First-principles data

We ran r2SCAN meta-GGA on Ir2Ni6Si3Ta (Pm) and found that its volume is 12.0 Å³/atom.
We ran MACE-MPA-0+D3(BJ) (machine-learned potential) on ordered Mg0.5Zn0.5O (R3m) and found that its volume is 12.0 Å³/atom.
When O8SnTi2Zr (P-4m2) is calculated with MACE-MPA-0 (machine-learned potential), the volume is 11.1 Å³/atom.
When GeSi3Sn2 (Cm) is calculated with r2SCAN meta-GGA, the volume is 24.8 Å³/atom.